- Ba2AuP in Fm-3m, (110) surface, 13.8 Å film: HSE06 electron affinity 2.26 eV
- SnPt$_2$O$_6$, neutral missing oxygen atom (next to 1 Pt and 2 Sn) in a sheet, 27-atom cell: PBEsol (remark: doubtful) electron affinity 5.46 eV
- CaBiS2Cl in C2/m, (100) surface, 6.6 Å film: BEEF-vdW electron affinity 4.20 eV
- trigonal RbMnVBr$_6$ in P312, trigonal, (11$\bar{2}$0) slab, 10.0 Å film: vdW-DF-cx electron affinity 5.32 eV